Computed values

compound; space group; case; theory; Mg vacancy migration barrier along the lowest-energy path [eV]
MnMg₃O₄; R3̄m; ion: Mg, by: vacancy, directions: 1; r2SCAN+U (on a learned potential's structures, which DFT didn't relax again where its forces were small, with any size correction from that potential's own relaxations); 1.917